Calculated properties

* MnCu5 [Cmmm]: r²SCAN formation energy -0.01 eV per atom
* TlPTeO5 [No. 2]: r²SCAN formation energy -1.67 eV per atom
* dilanthanum trisulfide [No. 12]: r²SCAN+rVV10 formation energy -2.38 eV per atom; vs experiment: La2S3 (phase not stated): formation enthalpy = -289 kcal/mol (298 K)
* magnesium chromite [No. 227]: r²SCAN+U formation energy -2.62 eV per atom; vs experiment: formation enthalpy = -1777.8 kJ/mol (spinel, 298 K)
* ScMgIn [P63/mmc]: r²SCAN formation energy -0.38 eV per atom
* Ca2YMgTe4 [No. 10]: r²SCAN+rVV10 formation energy -1.56 eV per atom
* BiGa2AlS6 [C2/c]: r²SCAN formation energy -0.72 eV per atom
* Sc5Te6 [P-3m1]: r²SCAN+rVV10 formation energy -1.44 eV per atom
* Ti6AuC4 [No. 63]: r²SCAN formation energy -0.87 eV per atom
* Ti4Ru3Ir [Pmmm]: r²SCAN formation energy -0.86 eV per atom
* Ca4Ag3In [No. 25]: r²SCAN formation energy -0.35 eV per atom
* SrLaAu2 [No. 38]: r²SCAN formation energy -0.84 eV per atom
* TlBiSnTe3 [P21/m]: r²SCAN+rVV10 formation energy -0.28 eV per atom
* Na2Sr2USe6 [No. 12]: r²SCAN+rVV10 formation energy -1.61 eV per atom
* AgSnNb2S4 [P-3m1]: r²SCAN formation energy -0.96 eV per atom
* CdV2O2F8 [No. 2]: r²SCAN+rVV10 formation energy -2.83 eV per atom
* TlBSe2S [No. 9]: r²SCAN+rVV10 formation energy -0.38 eV per atom
* Ba3MgAg2 [P4/mmm]: r²SCAN formation energy -0.16 eV per atom
* AgCu7F12 [No. 148]: r²SCAN+U formation energy -1.60 eV per atom
* Cs2Cu3NiF10 [No. 2]: r²SCAN+U formation energy -2.26 eV per atom
* C13H17N7O [P-1]: r²SCAN+rVV10 formation energy -0.11 eV per atom
* RbV2O6H [No. 15]: r²SCAN formation energy -2.24 eV per atom
* Y2Rh2ZnAl [Ibam]: r²SCAN formation energy -0.78 eV per atom
* K4InO3 [P-1]: r²SCAN formation energy -1.39 eV per atom
* Sc7Ag2Te2 [Imm2]: r²SCAN formation energy -0.57 eV per atom
* HfTi4Se8 [No. 166]: r²SCAN formation energy -1.36 eV per atom
* CsTlGeF6 [No. 149]: r²SCAN formation energy -2.68 eV per atom
* CrHf3Se6 [No. 148]: r²SCAN formation energy -1.36 eV per atom
* Cs2La6N2Te7 [No. 12]: r²SCAN+rVV10 formation energy -1.81 eV per atom
* Sc3Au3Sb4 [No. 220]: r²SCAN formation energy -0.68 eV per atom
* NiIn2SnTe [No. 123]: r²SCAN+rVV10 formation energy -0.17 eV per atom
* Rb3CuMn2Cl9 [No. 12]: r²SCAN+U formation energy -1.73 eV per atom